First-principles data

## Co4AgCu [Amm2]
EAM (force field) results
bulk modulus: 146 GPa

## InTlF6 [R-3], on the lattice of InRhF6
mBEEF results
calculated minimum vertical band gap: 3.637 eV

## Sn [Cmcm, no. 63], ε_biax = +3% in the (001) plane, all other strains zero
r²SCAN results
elastic strain energy: 19.52 meV atom⁻¹
average in-plane normal stress (+ tensile, − compressive): 2.524 GPa

## Nb3Te2 [I4/mmm], +0.75% uniaxial strain along [110]
rev-vdW-DF2 results
volume: 22.4 Å³/atom

## CuCl [F-43m], on the lattice of CuBr
r²SCAN results
bulk modulus: 25 GPa
expt.: unstrained CuCl (sphalerite, F-43m): bulk modulus 39.3 GPa

## CsGeSbCl6 [P312]
GGA-PBEsol results
volume: 34.8 Å³/atom

## TiBrI₂ [Ama2, no. 40]
M06-SX results
largest local magnetic moment (spin contribution): 0.954 μ_B

## CrPd₉Ag₂ [P4/mmm, no. 123], collinear AFM, moments changing sign from one (100) plane to the next
MVS results
DOS within ~0.4 eV of EF: 1.124 states/eV per atom
largest local magnetic moment (spin contribution): 3.535 μ_B

## Fe₉Co₂Pd [P4/mmm, no. 123]
r²SCAN results
elastic stiffness coefficient c13: 143.5 GPa
elastic stiffness coefficient c33: 278.6 GPa
elastic stiffness coefficient c44: 122.5 GPa
largest local magnetic moment (spin contribution): 3.033 μ_B
Poisson's ratio (Voigt–Reuss–Hill average): 0.288
polycrystalline longitudinal elastic wave velocity vl: 6.048 km s⁻¹

## NaBa₂O₆Br [Fm3̄m, no. 225]
DFT-LDA results
volume: 13.2 Å³/atom

## CaSbAsO₆ [P3̄1m, no. 162]
OFR2 results
volume: 12.5 Å³/atom

## Pt₇Ni [Fm3̄m, no. 225]
optB86b-vdW results
DOS within ~0.2 eV of EF: 1.688 states/eV per atom
spin polarisation of the electronic states near the Fermi level: -24.73 %
largest local magnetic moment (spin contribution): 0.857 μ_B

## BaSnBi₂ [Cmcm, no. 63]
PET-MAD-S 1.6 (machine-learned potential) results
formation enthalpy: -0.46 eV atom⁻¹

## Lu2Sc3GaN6 [Pm]
LAK results
calculated energy band gap: 0.84 eV

## W₂MoSe₄Te₂ [P3m1, no. 156]
DFT-LDA results
calculated minimum vertical band gap: 0.912 eV

## Nb6NiPt [Pm-3]
SG4 results
bulk modulus: 211 GPa

## Sc5Sb4S [I4/mmm]
r²SCAN results
volume: 24.0 Å³/atom

## NbVInC [P3̄m1, no. 164]
r2SCAN+SOC results
volume: 14.6 Å³/atom

## Nb₂Se [P4/nmm, no. 129], under biaxial strain of -2% in the (001) plane
r2SCAN+rVV10 results
DOS within ~0.2 eV of EF: 0.679 states/eV per atom

## In₃Al₂P₃Sb₂ [Imm2, no. 44], under uniaxial strain of +1% in the [100] direction, other dimensions fixed
r²SCAN results
hole conductivity effective mass (directional harmonic mean): 0.194 m_0
elastic strain energy: 0.947 meV atom⁻¹
uniaxial stress σ (positive in tension): 1.128 GPa

## Cu₂HPTe₄ [P1, no. 1]
GGA-PBEsol results
volume: 23.5 Å³/atom

## Nb2AsP [Cm], +3% uniaxial strain along [001]
r²SCAN results
volume: 16.9 Å³/atom

## Fe₅Ni₇ [Cmmm, no. 65]
PBEsol+DMFT results
maximum long-time d-shell magnetic moment in the paramagnetic phase: 2.372 μ_B
maximum instantaneous local moment of a d shell: 2.658 μ_B

## CaInAlSe₄ [I4̄, no. 82]
HSE results
crystallographic density Dx: 3.951 g/cm³
mean NN distance: 2.489 angstrom
lattice parameter a: 6.636 angstrom
c: 9.502 angstrom
average distance from the Ca site to its 4 nearest neighbors: 2.908 angstrom

## Ag₂InBiI₆ [R3, no. 146]
GGA-PBEsol results
hole conductivity effective mass (directional harmonic mean): 0.372 m_0
isotropic shear modulus μ (Hill approximation): 4.45 GPa
Hill-averaged Young's modulus: 11.96 GPa
elastic stiffness coefficient c11: 26.87 GPa
elastic stiffness coefficient c12: 14.75 GPa

## LuPdAl [Pnma, no. 62]
PBEsol+U results
DOS within ~0.4 eV of EF: 0.478 states/eV per atom

## Sc₃Mn₂IrSnGe₂ [Amm2, no. 38]
PBEsol+DMFT results
calculated energy band gap: 0.00 eV

## Cl [Pbca, no. 61], at 2 gigapascals
rVV10 results
remark: doubtful: it relaxed to a cell whose proportions differ from the given one's by over 8%
hole conductivity effective mass (directional harmonic mean): 1.702 m_0

## Cu₂HgSiO₄ [Pmn2₁, no. 31], uniaxial strain ∥ [010]: -2.25%
GGA-PBEsol results
elastic strain energy: 1.628 meV atom⁻¹
uniaxial stress σ (positive in tension): -1.623 GPa

## IrNiSi [P4/nmm]
GGA-PBEsol results
formation enthalpy: -0.53 eV atom⁻¹

## NbOBrI₂ [C2/m, no. 12], at 1 gigapascals
rev-vdW-DF2 results
calculated minimum vertical band gap: 0.761 eV

## Cu₈Ga [I4/mmm, no. 139]
optPBE-vdW results
DOS within ~0.2 eV of EF: 0.320 states/eV per atom